{"formula": "monoclinic Ca2GaSbO6", "sg": "P21/c", "case": "antimony-121 Mössbauer spectra", "xc": "r²SCAN", "antimony isomer shift referenced to InSb [mm/s]": 8.33, "quadrupolar coupling constant at the Sb nucleus [mm/s]": 0.54, "electric field gradient (EFG) Vzz at antimony nuclei [×10²¹ V/m²]": -1.24, "EFG asymmetry parameter η at the Sb site": 0.86}
{"formula": "monoclinic K2CdSbH", "sg": "P21/m", "case": "antimony-121 Mössbauer spectra", "xc": "r2SCAN+rVV10", "antimony isomer shift referenced to InSb [mm/s]": 0.98, "quadrupolar coupling constant at the Sb nucleus [mm/s]": -4.05, "electric field gradient (EFG) Vzz at antimony nuclei [×10²¹ V/m²]": 9.24, "EFG asymmetry parameter η at the Sb site": 0.78}
{"formula": "double perovskite Cs2CuSbCl6", "case": "antimony-121 Mössbauer spectra", "xc": "r2SCAN+rVV10", "antimony isomer shift referenced to InSb [mm/s]": -9.96, "quadrupolar coupling constant at the Sb nucleus [mm/s]": 0.00}
{"formula": "Li2Sb(CO3)(PO4)", "sg": "P21/m", "case": "121Sb Mössbauer spectrum", "xc": "r²SCAN", "antimony isomer shift referenced to InSb [mm/s]": -5.62, "quadrupolar coupling constant at the Sb nucleus [mm/s]": 12.38, "electric field gradient (EFG) Vzz at antimony nuclei [×10²¹ V/m²]": -28.2, "EFG asymmetry parameter η at the Sb site": 0.17}
{"formula": "tetragonal SnSb4O12", "sg": "I4/mmm", "case": "antimony-121 Mössbauer spectra", "xc": "r²SCAN", "antimony isomer shift referenced to InSb [mm/s]": 8.57, "quadrupolar coupling constant at the Sb nucleus [mm/s]": 5.59, "electric field gradient (EFG) Vzz at antimony nuclei [×10²¹ V/m²]": -12.8, "EFG asymmetry parameter η at the Sb site": 0.57}
{"formula": "tetragonal Nb5Si2Sb", "sg": "I4/mcm", "case": "antimony-121 Mössbauer spectra", "xc": "r²SCAN", "antimony isomer shift referenced to InSb [mm/s]": 2.86, "quadrupolar coupling constant at the Sb nucleus [mm/s]": -3.49, "electric field gradient (EFG) Vzz at antimony nuclei [×10²¹ V/m²]": 7.96, "EFG asymmetry parameter η at the Sb site": 0.00}
{"formula": "triclinic MgNi2Fe3Sb(PO4)6", "sg": "P1", "case": "antimony-121 Mössbauer spectra", "xc": "r²SCAN", "antimony isomer shift referenced to InSb [mm/s]": 9.29, "quadrupolar coupling constant at the Sb nucleus [mm/s]": 1.77, "electric field gradient (EFG) Vzz at antimony nuclei [×10²¹ V/m²]": -4.05, "EFG asymmetry parameter η at the Sb site": 0.35}
{"formula": "Pd7SbAs2", "sg": "I4/mmm", "case": "121Sb Mössbauer spectrum", "xc": "r²SCAN", "antimony isomer shift referenced to InSb [mm/s]": 0.71, "quadrupolar coupling constant at the Sb nucleus [mm/s]": -0.62, "electric field gradient (EFG) Vzz at antimony nuclei [×10²¹ V/m²]": 1.41, "EFG asymmetry parameter η at the Sb site": 0.00}
{"formula": "trigonal BaGaSb", "sg": "P3m1", "case": "antimony-121 Mössbauer spectra", "xc": "r2SCAN+rVV10", "antimony isomer shift referenced to InSb [mm/s]": 0.41, "quadrupolar coupling constant at the Sb nucleus [mm/s]": 4.86, "electric field gradient (EFG) Vzz at antimony nuclei [×10²¹ V/m²]": -11.1, "EFG asymmetry parameter η at the Sb site": 0.00}
{"formula": "Sr3SbAs", "sg": "P21/c", "case": "121Sb Mössbauer spectrum", "xc": "r2SCAN+rVV10", "antimony isomer shift referenced to InSb [mm/s]": 1.43, "quadrupolar coupling constant at the Sb nucleus [mm/s]": 1.49, "electric field gradient (EFG) Vzz at antimony nuclei [×10²¹ V/m²]": -3.40, "EFG asymmetry parameter η at the Sb site": 0.70}
{"formula": "SrNiSb", "sg": "P-6m2", "case": "121Sb Mössbauer spectrum", "xc": "r2SCAN+rVV10", "antimony isomer shift referenced to InSb [mm/s]": 1.79}
{"formula": "LiSnSbCl6", "sg": "P312", "case": "121Sb Mössbauer spectrum", "xc": "r2SCAN+rVV10", "antimony isomer shift referenced to InSb [mm/s]": -10.70, "quadrupolar coupling constant at the Sb nucleus [mm/s]": -0.52, "electric field gradient (EFG) Vzz at antimony nuclei [×10²¹ V/m²]": 1.20, "EFG asymmetry parameter η at the Sb site": 0.00}
{"formula": "triclinic C12H10I3N2Sb", "sg": "P-1", "case": "antimony-121 Mössbauer spectra", "xc": "r2SCAN+rVV10", "antimony isomer shift referenced to InSb [mm/s]": -8.52, "quadrupolar coupling constant at the Sb nucleus [mm/s]": -8.01, "electric field gradient (EFG) Vzz at antimony nuclei [×10²¹ V/m²]": 18.3, "EFG asymmetry parameter η at the Sb site": 0.36}
{"formula": "rhombohedral Ta3V3Sb2", "sg": "R32", "case": "antimony-121 Mössbauer spectra", "xc": "r²SCAN", "antimony isomer shift referenced to InSb [mm/s]": 3.65, "quadrupolar coupling constant at the Sb nucleus [mm/s]": -0.28, "electric field gradient (EFG) Vzz at antimony nuclei [×10²¹ V/m²]": 0.64, "EFG asymmetry parameter η at the Sb site": 0.00}
{"formula": "hexagonal SrAuSb", "sg": "P-6m2", "case": "antimony-121 Mössbauer spectra", "xc": "r2SCAN+rVV10", "antimony isomer shift referenced to InSb [mm/s]": 1.41, "quadrupolar coupling constant at the Sb nucleus [mm/s]": 9.93, "electric field gradient (EFG) Vzz at antimony nuclei [×10²¹ V/m²]": -22.6, "EFG asymmetry parameter η at the Sb site": 0.00}
{"formula": "monoclinic Ag5SbO4", "sg": "C2/m", "case": "antimony-121 Mössbauer spectra", "xc": "r²SCAN", "antimony isomer shift referenced to InSb [mm/s]": 6.44, "quadrupolar coupling constant at the Sb nucleus [mm/s]": 10.14, "electric field gradient (EFG) Vzz at antimony nuclei [×10²¹ V/m²]": -23.1, "EFG asymmetry parameter η at the Sb site": 0.50}
{"formula": "Pd6ZnSb", "sg": "P4/mmm", "case": "121Sb Mössbauer spectrum", "xc": "r²SCAN", "antimony isomer shift referenced to InSb [mm/s]": 0.19, "quadrupolar coupling constant at the Sb nucleus [mm/s]": -0.62, "electric field gradient (EFG) Vzz at antimony nuclei [×10²¹ V/m²]": 1.42, "EFG asymmetry parameter η at the Sb site": 0.00}
{"formula": "Y4SbSe3", "sg": "I4/mmm", "case": "121Sb Mössbauer spectrum", "xc": "r2SCAN+rVV10", "antimony isomer shift referenced to InSb [mm/s]": 1.77, "quadrupolar coupling constant at the Sb nucleus [mm/s]": -0.65, "electric field gradient (EFG) Vzz at antimony nuclei [×10²¹ V/m²]": 1.47, "EFG asymmetry parameter η at the Sb site": 0.00}
{"formula": "monoclinic Hf3Zr2Sb2", "sg": "C2/m", "case": "antimony-121 Mössbauer spectra", "xc": "r²SCAN", "antimony isomer shift referenced to InSb [mm/s]": 2.19, "quadrupolar coupling constant at the Sb nucleus [mm/s]": -3.60, "electric field gradient (EFG) Vzz at antimony nuclei [×10²¹ V/m²]": 8.20, "EFG asymmetry parameter η at the Sb site": 0.47}
{"formula": "Li4AmSb2", "sg": "R-3m", "case": "121Sb Mössbauer spectrum", "xc": "r²SCAN", "antimony isomer shift referenced to InSb [mm/s]": 1.80, "quadrupolar coupling constant at the Sb nucleus [mm/s]": -1.16, "electric field gradient (EFG) Vzz at antimony nuclei [×10²¹ V/m²]": 2.65, "EFG asymmetry parameter η at the Sb site": 0.00}
{"formula": "monoclinic Cr5Rh6Sb", "sg": "C2/m", "case": "antimony-121 Mössbauer spectra", "xc": "r²SCAN", "antimony isomer shift referenced to InSb [mm/s]": 2.77, "quadrupolar coupling constant at the Sb nucleus [mm/s]": -0.59, "electric field gradient (EFG) Vzz at antimony nuclei [×10²¹ V/m²]": 1.34, "EFG asymmetry parameter η at the Sb site": 0.01}
{"formula": "orthorhombic Hf6In5Sb", "sg": "Cmmm", "case": "antimony-121 Mössbauer spectra", "xc": "r²SCAN", "antimony isomer shift referenced to InSb [mm/s]": 1.05, "quadrupolar coupling constant at the Sb nucleus [mm/s]": 6.07, "electric field gradient (EFG) Vzz at antimony nuclei [×10²¹ V/m²]": -13.9, "EFG asymmetry parameter η at the Sb site": 0.37}
{"formula": "rhombohedral K2LiSbI6", "sg": "R3", "case": "antimony-121 Mössbauer spectra", "xc": "r2SCAN+rVV10", "antimony isomer shift referenced to InSb [mm/s]": -8.53, "quadrupolar coupling constant at the Sb nucleus [mm/s]": -0.01, "electric field gradient (EFG) Vzz at antimony nuclei [×10²¹ V/m²]": 0.022, "EFG asymmetry parameter η at the Sb site": 0.00}
{"formula": "rhombohedral CaYbSbI", "sg": "R3m", "case": "antimony-121 Mössbauer spectra", "xc": "r2SCAN+rVV10", "antimony isomer shift referenced to InSb [mm/s]": 1.72, "quadrupolar coupling constant at the Sb nucleus [mm/s]": -2.14, "electric field gradient (EFG) Vzz at antimony nuclei [×10²¹ V/m²]": 4.87, "EFG asymmetry parameter η at the Sb site": 0.00}
{"formula": "orthorhombic CaAu2Sb", "sg": "Pmmm", "case": "antimony-121 Mössbauer spectra", "xc": "r²SCAN", "antimony isomer shift referenced to InSb [mm/s]": -0.19, "quadrupolar coupling constant at the Sb nucleus [mm/s]": 6.92, "electric field gradient (EFG) Vzz at antimony nuclei [×10²¹ V/m²]": -15.8, "EFG asymmetry parameter η at the Sb site": 0.59}
{"formula": "orthorhombic Ba2InSbTe5", "sg": "Pnma", "case": "antimony-121 Mössbauer spectra", "xc": "r2SCAN+rVV10", "antimony isomer shift referenced to InSb [mm/s]": -6.30, "quadrupolar coupling constant at the Sb nucleus [mm/s]": 3.71, "electric field gradient (EFG) Vzz at antimony nuclei [×10²¹ V/m²]": -8.47, "EFG asymmetry parameter η at the Sb site": 0.19}
{"formula": "cubic Y6Mg23Sb", "sg": "Fm-3m", "case": "antimony-121 Mössbauer spectra", "xc": "r²SCAN", "antimony isomer shift referenced to InSb [mm/s]": 1.17, "quadrupolar coupling constant at the Sb nucleus [mm/s]": 0.00}
{"formula": "tetragonal Ag15In4Sb", "sg": "P4/mmm", "case": "antimony-121 Mössbauer spectra", "xc": "r²SCAN", "antimony isomer shift referenced to InSb [mm/s]": -1.46, "quadrupolar coupling constant at the Sb nucleus [mm/s]": -1.84, "electric field gradient (EFG) Vzz at antimony nuclei [×10²¹ V/m²]": 4.19, "EFG asymmetry parameter η at the Sb site": 0.00}
{"formula": "trigonal NiGeSbO6", "sg": "P-31c", "case": "antimony-121 Mössbauer spectra", "xc": "r²SCAN", "antimony isomer shift referenced to InSb [mm/s]": 7.76, "quadrupolar coupling constant at the Sb nucleus [mm/s]": -3.30, "electric field gradient (EFG) Vzz at antimony nuclei [×10²¹ V/m²]": 7.53, "EFG asymmetry parameter η at the Sb site": 0.80}
{"formula": "tetragonal La2Pd4SbAs3", "sg": "P-4m2", "case": "antimony-121 Mössbauer spectra", "xc": "r²SCAN", "antimony isomer shift referenced to InSb [mm/s]": -0.19, "quadrupolar coupling constant at the Sb nucleus [mm/s]": 8.32, "electric field gradient (EFG) Vzz at antimony nuclei [×10²¹ V/m²]": -19.0, "EFG asymmetry parameter η at the Sb site": 0.00}
{"formula": "tetragonal Sr2Zr2Sb2OF2", "sg": "I4/mmm", "case": "antimony-121 Mössbauer spectra", "xc": "r²SCAN", "antimony isomer shift referenced to InSb [mm/s]": 1.28, "quadrupolar coupling constant at the Sb nucleus [mm/s]": 2.40, "electric field gradient (EFG) Vzz at antimony nuclei [×10²¹ V/m²]": -5.48, "EFG asymmetry parameter η at the Sb site": 0.24}
{"formula": "monoclinic NaTl3Sb2Te6", "sg": "C2/m", "case": "antimony-121 Mössbauer spectra", "xc": "r2SCAN+rVV10", "antimony isomer shift referenced to InSb [mm/s]": -5.65, "quadrupolar coupling constant at the Sb nucleus [mm/s]": -0.65, "electric field gradient (EFG) Vzz at antimony nuclei [×10²¹ V/m²]": 1.48, "EFG asymmetry parameter η at the Sb site": 0.87}